Computed values

Compound; Space group; experiment; Method; Result
NaSrZrSbO6; F-43m; -; r²SCAN; "crystal density 5.31 g/cm3; energy above the lowest-energy combination of other phases 7 meV/atom; cohesive energy 5.50 eV/atom"
Sn7Ge16MoO48; P1, No. 1; -; r²SCAN; "crystal density 4.96 g/cm3; energy above the lowest-energy combination of other phases 87 meV/atom; cohesive energy 4.91 eV/atom"
Hf5MgN6; C2/m, No. 12; -; GGA-PBEsol; "crystal density 12.35 g/cm3; energy above the lowest-energy combination of other phases 13 meV/atom; density of states at the Fermi level 0.23 per eV per atom"
Zr2YN3; I4/mmm, No. 139; -; r²SCAN; "crystal density 6.77 g/cm3; energy above the lowest-energy combination of other phases 46 meV/atom; cohesive energy 6.90 eV/atom; density of states at the Fermi level 0.25 per eV per atom"
Cu2B2SeS3; C2; -; r2SCAN+rVV10; "crystal density 4.61 g/cm3; energy above the lowest-energy combination of other phases 17 meV/atom; cohesive energy 4.49 eV/atom"
Nb3FeBi6O18; P1, No. 1; -; r²SCAN; "crystal density 8.13 g/cm3; energy above the lowest-energy combination of other phases 1 meV/atom; cohesive energy 5.15 eV/atom"
Tl5Ag3P4S12; C2/c, No. 15; -; r2SCAN+rVV10; "crystal density 5.37 g/cm3; energy above the lowest-energy combination of other phases -1 meV/atom; cohesive energy 3.44 eV/atom"
AgZn2O4B; P1, No. 1; -; r2SCAN+rVV10; "crystal density 4.74 g/cm3; energy above the lowest-energy combination of other phases 83 meV/atom; cohesive energy 4.66 eV/atom"
Zn4CdSe4S; Imm2, No. 44; -; r²SCAN; "crystal density 5.17 g/cm3; energy above the lowest-energy combination of other phases 13 meV/atom; cohesive energy 2.85 eV/atom"
RbSc3S4; P63/mmc; -; r2SCAN+rVV10; "crystal density 3.52 g/cm3; energy above the lowest-energy combination of other phases 11 meV/atom; cohesive energy 5.31 eV/atom; density of states at the Fermi level 0.44 per eV per atom"
CdAg2SiTe4; I-4, No. 82; -; r²SCAN; "crystal density 5.70 g/cm3; energy above the lowest-energy combination of other phases -3 meV/atom; cohesive energy 2.80 eV/atom"
ReGa2; Fddd; -; r²SCAN; "crystal density 12.44 g/cm3; energy above the lowest-energy combination of other phases 108 meV/atom; cohesive energy 4.37 eV/atom; density of states at the Fermi level 0.60 per eV per atom"
GaCdCuS3; Cm, No. 8; -; r2SCAN+rVV10; "crystal density 4.64 g/cm3; energy above the lowest-energy combination of other phases 27 meV/atom; cohesive energy 3.65 eV/atom"
MgGa2SiN4; I-42m; -; GGA-PBEsol; "crystal density 4.69 g/cm3; energy above the lowest-energy combination of other phases 28 meV/atom"
As2O3; P21, No. 4; "As2O3 (cubic, Fd-3m): density 3.865 g/cm³; As2O3 (phase not stated): cohesive energy 4.16 eV per atom (heats of formation)"; r2SCAN+rVV10; "crystal density 4.14 g/cm3; energy above the lowest-energy combination of other phases 8 meV/atom; cohesive energy 4.22 eV/atom"
HfSnTe4; Cmc21; -; r2SCAN+rVV10; "crystal density 7.02 g/cm3; energy above the lowest-energy combination of other phases 22 meV/atom; cohesive energy 3.91 eV/atom"